Calculated properties

Formula  System  Method  Result
an isolated pair of neutral Si and Se atoms  lowest electronic state found, spin-unrestricted  scalar-relativistic r2SCAN  ⟨S**2⟩ at r = 1.1 Å 0.00; ⟨S**2⟩ at r = 1.2 Å 0.00; ⟨S**2⟩ at r = 1.3 Å 0.00; ⟨S**2⟩ at r = 1.4 Å 0.00; ⟨S**2⟩ at r = 1.5 Å 0.00; ⟨S**2⟩ at r = 1.6 Å 0.00
an isolated pair of neutral Ga and Hg atoms  lowest electronic state found, spin-unrestricted  scalar-relativistic r2SCAN  ⟨S**2⟩ at r = 0.8 Å 0.76; ⟨S**2⟩ at r = 0.9 Å 0.75; ⟨S**2⟩ at r = 1 Å 3.76; ⟨S**2⟩ at r = 1.1 Å 3.76; ⟨S**2⟩ at r = 1.2 Å 3.76; ⟨S**2⟩ at r = 1.3 Å 0.76
free pair of neutral thallium and lead atoms  most stable electronic state found within the spin-unrestricted approach  scalar-relativistic r2SCAN  ⟨S**2⟩ at r = 0.45 Å 0.75; ⟨S**2⟩ at r = 0.5 Å 0.76; ⟨S**2⟩ at r = 0.6 Å 3.75; ⟨S**2⟩ at r = 0.7 Å 0.75; ⟨S**2⟩ at r = 0.8 Å 0.75; ⟨S**2⟩ at r = 0.9 Å 0.75
free pair of neutral neon and barium atoms  most stable electronic state found within the spin-unrestricted approach  scalar-relativistic r2SCAN  ⟨S**2⟩ at r = 0.6 Å 2.15; ⟨S**2⟩ at r = 0.7 Å 0.00; ⟨S**2⟩ at r = 0.8 Å 0.00; ⟨S**2⟩ at r = 0.9 Å 0.00; ⟨S**2⟩ at r = 1 Å 0.00; ⟨S**2⟩ at r = 1.1 Å 0.00
free pair of neutral nitrogen and titanium atoms  most stable electronic state found within the spin-unrestricted approach  scalar-relativistic r2SCAN  ⟨S**2⟩ at r = 0.1 Å 0.75; ⟨S**2⟩ at r = 0.125 Å 0.75; ⟨S**2⟩ at r = 0.15 Å 0.75; ⟨S**2⟩ at r = 0.2 Å 0.75; ⟨S**2⟩ at r = 0.25 Å 0.75; ⟨S**2⟩ at r = 0.3 Å 0.75
free pair of neutral strontium and hafnium atoms  most stable electronic state found within the spin-unrestricted approach  scalar-relativistic r2SCAN  ⟨S**2⟩ at r = 1.4 Å 6.01; ⟨S**2⟩ at r = 1.5 Å 6.02; ⟨S**2⟩ at r = 1.6 Å 6.02; ⟨S**2⟩ at r = 1.8 Å 6.03; ⟨S**2⟩ at r = 2 Å 6.02; ⟨S**2⟩ at r = 2.2 Å 6.03
free pair of neutral magnesium and argon atoms  most stable electronic state found within the spin-unrestricted approach  scalar-relativistic r2SCAN  ⟨S**2⟩ at r = 2.6 Å 0.00; ⟨S**2⟩ at r = 2.8 Å 0.00; ⟨S**2⟩ at r = 3 Å 0.00; ⟨S**2⟩ at r = 3.25 Å 0.00; ⟨S**2⟩ at r = 3.5 Å 0.00; ⟨S**2⟩ at r = 3.75 Å 0.00
an isolated pair of neutral He and Zn atoms  lowest electronic state found, spin-unrestricted  scalar-relativistic r2SCAN  ⟨S**2⟩ at r = 1.2 Å 0.00; ⟨S**2⟩ at r = 1.3 Å 0.00; ⟨S**2⟩ at r = 1.4 Å 0.00; ⟨S**2⟩ at r = 1.5 Å 0.00; ⟨S**2⟩ at r = 1.6 Å 0.00; ⟨S**2⟩ at r = 1.8 Å 0.00